rearranged OH-terminated amorphous InGaZnO4 with 6.9 OH/nm² replaced by Cl (cell area 1.16 nm²) was studied in r2SCAN+rVV10 (remark: a rebuilt layer, which a real surface needn't reach; one patch of a glass that a learned potential made), where its highest occupied state of the slab's upper half relative to the vacuum level equals -7.68 eV and its LUMO level of the upper half of the slab relative to vacuum equals -5.75 eV.
Within r2SCAN+rVV10//rev-vdW-DF2, the dissociation step *CHCHCHCHC → *CHCHC + *C2H2 on the (321) facet of Mo (remark: not checked against measurements) is found to have a ΔEr (each adsorbed species calculated separately) of -0.65 eV.
Within ωB97M-V//ωB97X-D3(BJ), gas-phase fragmentation of the C2F5I⁻ anion to F⁻ and neutral CF2ICF2 (parent molecule: pentafluoroiodoethane) (remark: not checked against measurements) is found to have a ΔE_diss(0 K) of 3.31 eV.
Ni(CO)2 adsorbed on the Ni(111) surface was studied in rev-vdW-DF2, where its total net Bader charge summed over the adsorbate atoms equals -0.69 e, its change in work function due to adsorption of one adsorbate per 0.85 nm² equals 0.39 eV and its highest harmonic vibrational frequency of the adsorbate equals 1514 1/cm.
A vacancy–H defect pair (V_Si–H_i) in zinc-blende SiGe (F-43m) (an ordered alloy, charge -1, spin 1, about C3v symmetry, nucleus: Ge with 4 Si at 2.40 Å, 4.06 Å from the atom with the most spin, mean of 3 alike) was studied in HSE06 hybrid DFT (remark: the isotropic part lacks core polarization), where its smallest-magnitude principal value of the ⁷³Ge hyperfine tensor equals -2.98 MHz, its ⁷³Ge A-tensor principal component (second largest in magnitude) equals -3.08 MHz and its largest-magnitude principal value of the ⁷³Ge hyperfine tensor equals -5.26 MHz.
the gas-phase dissociative electron attachment e⁻ + Fe(PF3) → Fe⁻ + PF3 was studied in r2SCAN-D4//ωB97X-D3(BJ) (remark: not checked against measurements; a ground state's spin is unsure), where its 0 K thermochemical threshold energy equals 0.33 eV.
Within r2SCAN meta-GGA, polar orthorhombic ZrO2 with Ce substituting for 6.25% of the cations (film constrained in plane to the (111) net of the polar phase, biaxially strained by 0%, own lowest-energy orientation, alloy modeled by one Zr30Ce2O64 SQS) (remark: not checked against measurements) is found to have a shortest axis of the pseudocubic unit cell of 5.102 Å, an intermediate-length cell edge in the pseudocubic setting of 5.128 Å and a largest pseudocubic lattice parameter of 5.302 Å.
Within r2SCAN+rVV10, a single Cl2 molecule on a suspended graphene membrane with a nanopore left by one missing six-membered ring and 6 nitrogen atoms replacing the rim carbons (at the transition state for permeation) is found to have a distance dCM along the surface normal from the sheet's mid-plane to the centre of mass of 0.95 Å, a COM-to-defect-center distance projected onto the sheet plane of 0.25 Å, an acute angle between the molecule's axis and the sheet's normal of 15 degrees, a net molecular charge (Bader) of 0.00 e, a distance between the closest pair of molecule Cl and sheet N atoms of 2.86 Å and a Cl-Cl bond length in the molecule of 1.953 Å.
Within optB86b-vdW, a 3-layer stack of H-MoTe2 in AbA BaB AbA stacking (sites lettered from the bottom, anions in capitals) (remark: not checked against measurements) is found to have an absolute VBM position (referenced to the vacuum above) of -4.964 eV and a conduction-band minimum (CBM) measured from the upper-surface vacuum level of -4.097 eV.
CH3C(CH)NCCHN on Al/Co-terminated CoAl(110) was studied in optB88-vdW//rev-vdW-DF2 (remark: the same calculation in rev-vdW-DF2 missed its lab check), where its formation energy relative to CH4(g), NH3(g) and H2(g) equals 5.47 eV.
the D023 Al3Zr(114) / 4 atomic planes of hcp Ru(0001) / D023 Al3Zr(114) junction (layer sequence from the bottom, lattice-matched with 2:18:2 surface cells, maximum strain of 3%, close-packed rows unrotated, leads aligned with each other) was studied in r2SCAN meta-GGA (remark: an idealized interface; a lower structure may exist), where its interlayer spacing (between the Ru and the upper Al3Zr) equals 2.17 Å, its closest Ru–Al contact between the ruthenium layer and the Al3Zr above it equals 2.52 Å and its closest Ru–Zr contact between the ruthenium layer and the Al3Zr above it equals 2.69 Å.
Within transition-state theory on r2SCAN+rVV10, the reaction Ge2H6(g) + H* → GeH3* + GeH4(g) (exchange with a surface group; the molecule's Ge atom gives one of its own H atoms to the leaving group, and takes the surface's) at a surface Si atom on H-covered Si(001)-2×1, with one C atom just under the site (2.36 nm² cell) (remark: not checked against measurements) is found to have a base-10 logarithm of the rate constant (s⁻¹) at 800 °C, with the adsorbed state as the initial state of 6.5.
a pair of neutral He and Nb atoms in vacuum (lowest-lying state found, measured from the free-atom dissociation limit) was studied in scalar-relativistic CCSD(T) (remark: not checked against measurements), where its interatomic potential energy U(r) at r = 1.3 Å equals 5.052 eV, its interatomic potential energy U(r) at r = 1.4 Å equals 3.053 eV, its interatomic potential energy U(r) at r = 1.5 Å equals 1.803 eV, its interatomic potential energy U(r) at r = 1.6 Å equals 1.043 eV, its interatomic potential energy U(r) at r = 1.8 Å equals 0.346 eV and its interatomic potential energy U(r) at r = 2 Å equals 0.143 eV.
Within DFT (PBEsol), the band of the N-C stretch of CH3 bonded to N (mixed with the N-C stretch of CH2 bonded to C and N; skeletal bend at Hf bonded to five N; the higher in wavenumber of 2 such; one mode per cell) at the reacting site after the step N-H* + Hf(NEtMe)4 → N-Hf(NEtMe)3* + HNEtMe on α-cristobalite SiO2(101) with 4.9 NH2 per nm² (1.6 nm² cell) (remark: not checked against measurements; one of several forms of this termination; the product may have lower forms) is found to have an IIR per cell (E ⊥ surface) of 3.5 km/mol.
the wet-etch step in which aqueous OH⁻ breaks the W-O bond of the WO3 cluster model WO2(OH)-OWO2OH (2 extra explicit H2O, [etchant] = 1 M, hydrolysis pathway) was studied in r2SCAN-D4/SMD//B3LYP-D4 (remark: this method missed its lab check; includes the metal's uptake of water; the metal may hold too few waters; forms with a further bridge, which can be much lower, were left out), where its Gibbs free energy of the reactant complex relative to the separated reactants at 25 °C equals -118.5 kJ/mol, its Gibbs energy of activation Δ‡G from separated reactants (tungsten–oxygen bond cleavage, T = 25 °C) equals -99.4 kJ/mol and its relative Gibbs energy of the post-reaction complex (25 °C, separated reactants as zero) equals -108.6 kJ/mol.
Zn on Al's site in AlSb (F-43m) (charge -1, no free-carrier scattering, 1e20 defects/cm³) was studied in HSE06 (partly with r2SCAN force constants) + T-matrix and Boltzmann transport (remark: the same calculation in r2SCAN missed its lab check on dopants that give free carriers; the defect's scattering is probably a little low), where its average defect scattering rate of 0.5 THz phonons from the force-constant difference alone equals 0.0038 ns⁻¹, its average defect scattering rate of 1 THz phonons from the force-constant difference alone equals 0.077 ns⁻¹, its average defect scattering rate of 1.5 THz phonons from the force-constant difference alone equals 1.2 ns⁻¹, its average defect scattering rate of 2 THz phonons from the force-constant difference alone equals 10 ns⁻¹ and its average defect scattering rate of 3 THz phonons from the force-constant difference alone equals 13 ns⁻¹.
Within r2SCAN meta-GGA, a Ga atom (bonded to 4 O; 2.73 Å from the defect) (the lower in shift of 2 such) at an O vacancy holding two H (charge +2; as one H on metal and a hydroxyl; the missing O was bonded to 1 Ga and 3 Zn; nearest metals Ga at 1.7 Å, Zn at 2.0 Å, Zn at 2.1 Å, Zn at 2.4 Å and Ga at 3.3 Å) in amorphous oxide with a metal composition of In:Ga:Zn = 1:3:6 (remark: not checked against measurements; a learned potential made the glass; includes a lasting rearrangement of the glass; without the cell's charged background, about 0.2 eV higher per unit of positive charge; with the core hole its sign may differ) is found to have an initial-state Ga 1s binding energy relative to the average for gallium in the defect-free film of -0.02 eV and an initial-state contribution to the Ga 1s binding energy shift, referenced to the same atom with no defect present of 0.14 eV.
An F atom (bonded to C; one of 3 alike) of intact adsorbed CF3COOH on Ir(111), with a quarter layer of O in fcc hollows (2×2) (coverage 0.98 per nm²) was studied in r2SCAN ΔSCF on r2SCAN+rVV10 geometries (remark: not checked against measurements; at best metastable, as a reacted form is lower; a bond of the surface opens), where its ΔEB(F 1s) relative to C-bonded F in CF3COOH gas with the surface's pre-adsorption work function added equals -1.85 eV, its initial-state contribution to the fluorine 1s chemical shift from fluorine bonded to carbon in CF3COOH vapour, corrected by adding the adsorbate-free substrate's work function equals -0.29 eV and its final-state term of ΔBE(F 1s) vs. F bonded to C in gas-phase CF3COOH, after adding the work function Φ of the adsorbate-free surface equals -1.56 eV.
Within optB88-vdW//rev-vdW-DF2, CH3CH(CH2)CH3 transfer from adsorbed Al(CH3CH(CH2)CH3)2Cl to the Al-terminated Al3Ta(110) surface to leave adsorbed Al(CH3CH(CH2)CH3)Cl (remark: the same calculation in rev-vdW-DF2 missed its lab check; a pose with a barely broken bond is lower; the top lies below the separated reactants or products) is found to have an Ea from the adsorbed reactant of 0.12 eV.
A (100)-oriented surface of CuAl2 (I4/mcm) (outer planes as cut: Al2/Al2/Cu2/Al2 at depths of 0.0/1.1/2.1/3.0 Å, axes: 6.0 × 6.0 × 4.9 Å) was studied in optB88-vdW//rev-vdW-DF2 (remark: not checked against measurements), where its specific surface energy (at mid-range chemical potentials) equals 1.1 J m-2.
The reaction Si-O + HCl → Si-Cl + H-O of one molecule with one Si-O bond in amorphous silicon oxycarbide with 9% C and no H (modelled as Si42C10O64) (at one 1.67 Å bond picked as typical, with the attacked Si bonded to 3 O and 1 C, and the leaving O to 2 Si at an angle of 131° to the bond, with the molecule beside it, before it reacts) was studied in r2SCAN+rVV10 (remark: the glass is a bond-switching model), where its interatomic distance from the attacked Si center to the leaving-group O equals 1.67 Å, its interatomic distance from the attacked Si center to the Cl of the reacting molecule equals 5.76 Å, its distance between the Cl of the molecule and the transferred H equals 1.31 Å and its distance between the leaving O and the transferred H equals 5.53 Å.
the gas-phase reaction GeH3(NMe2) → GeH2(NMe2) + H was studied in PBE0-D3(BJ), where its enthalpy of bond dissociation at 298 K equals 315.6 kJ/mol and its entropy of reaction, ΔS_rxn (T = 298 K, P = 1 bar) equals 117 J/(mol K).
gaseous GeMe3(OtBu)⁺ (doublet, cation of: (tert-butoxy)trimethylgermane) was studied in ωB97X-D3(BJ), where its Ge partial atomic charge (Hirshfeld) equals 0.52 e, its Hirshfeld group charge of each methyl ligand equals 0.01 e, its sum of Hirshfeld atomic charges over the tert-butoxido ligand equals 0.44 e, its Hirshfeld spin population on the Ge atom equals 0.02, its Hirshfeld spin population of each methyl group bound to the central atom equals 0.02 and its net spin population on the t-butoxy moiety from Hirshfeld partitioning equals 0.95.
Off-center H on Si's site in ZrSi2 (Cmcm) (the 4c Si site whose nearest neighbor is Si at 2.39 Å) was studied in RPBE + defect scattering theory (remark: not checked against measurements; may not be converged with the cell's size; another form has nearly the same energy), where its Tr(Δρ0)/(3c) (c → 0) equals 21.2 μΩ cm per at.%.